DFT results

formula & symmetry & case & functional & remark & result \\
\hline
Mg2CrMn3S8 & R-3m & P substituting for S (next to 1 Mg and 3 Mn), 1 in 16 & LDA & - & electronic DOS in a window of about ±0.4 eV centered on the Fermi energy 0.362 states/eV per atom; spin polarisation of the electronic states near the Fermi level 68.92 %; total spin moment m_s of the cell 28.99 μ_B; maximum local spin moment 4.133 μ_B \\
Sc₆Ga₂N & Fm3̄m, No. 225 & Hg_Ga defect, 1/8 substitution & r2SCAN+SOC & - & electronic DOS in a window of about ±0.4 eV centered on the Fermi energy 0.835 states/eV per atom \\
HfRu2Si2 & I4/mmm & Ga substituting for Si, 1 in 10 & HSE12s & - & electronic DOS in a window of about ±0.4 eV centered on the Fermi energy 0.271 states/eV per atom \\
TiTaSe₄ & C2/m, No. 12 & - & r2SCAN-L & - & electronic DOS in a window of about ±0.4 eV centered on the Fermi energy 0.401 states/eV per atom \\
SrIrCuO5 & C2/c & neutral Ir vacancy, 32-atom cell & GGA-PBEsol & doubtful: the cell, or its vacuum, may be too small for this result & electronic DOS in a window of about ±0.4 eV centered on the Fermi energy 0.651 states/eV per atom; spin polarisation of the electronic states near the Fermi level -11.60 %; total spin moment m_s of the cell 1.139 μ_B; maximum local spin moment 0.419 μ_B \\
Hf3Zr2Se6Te4 & P3m1 & Sn substituting for Zr (site 1 of 2), 1 in 6 & r2SCAN+D3(BJ) & - & electronic DOS in a window of about ±0.4 eV centered on the Fermi energy 0.196 states/eV per atom \\
Zr₆TiVN₂ & Cm, No. 8 & - & GGA-PBEsol & - & electronic DOS in a window of about ±0.4 eV centered on the Fermi energy 0.973 states/eV per atom \\
ScSbS₂ & C2/c, No. 15 & - & HSE06 & - & electronic DOS in a window of about ±0.4 eV centered on the Fermi energy 0.140 states/eV per atom \\
Cu2PdSiTe4 & I-42m & neutral Si vacancy, 32-atom cell & GGA-PBEsol & - & electronic DOS in a window of about ±0.4 eV centered on the Fermi energy 0.619 states/eV per atom \\
Mo₂C & P3̄1m, No. 162 & Au_Mo defect, 1/18 substitution & LDA & - & electronic DOS in a window of about ±0.4 eV centered on the Fermi energy 0.611 states/eV per atom \\
Sc₁₂TiAl₃ & P4/mmm, No. 123 & Ti_Al⁰ defect (site 2 of 2), 32-atom supercell & HSE06 & - & electronic DOS in a window of about ±0.4 eV centered on the Fermi energy 0.964 states/eV per atom \\
Mg3Cu2Zn2P4 & P-3m1 & neutral P vacancy (7-fold site), 33-atom cell & GGA-PBEsol & - & electronic DOS in a window of about ±0.4 eV centered on the Fermi energy 0.164 states/eV per atom \\
Ca₂CuO₃ & Immm, No. 71 & P_O defect (next to 2 Cu), 1/15 substitution & r²SCAN & doubtful: the average over energy may be far from the value at the Fermi level itself, and can even change the other way & electronic DOS in a window of about ±0.4 eV centered on the Fermi energy 0.199 states/eV per atom \\
Y₃Cu₂In₃ & P31m, No. 157 & V_In⁰ defect, 24-atom supercell & r²SCAN & - & electronic DOS in a window of about ±0.4 eV centered on the Fermi energy 0.626 states/eV per atom \\
Cu₃PSe₄ & P4̄3m, No. 215 & I_Se defect, 1/16 substitution & LDA & - & electronic DOS in a window of about ±0.4 eV centered on the Fermi energy 0.400 states/eV per atom \\
UCu2As2 & P-3m1 & neutral Cu vacancy, 30-atom cell & HSE06 & - & electronic DOS in a window of about ±0.4 eV centered on the Fermi energy 0.178 states/eV per atom; spin polarisation of the electronic states near the Fermi level 31.21 %; total spin moment m_s of the cell 11.07 μ_B; maximum local spin moment 1.889 μ_B \\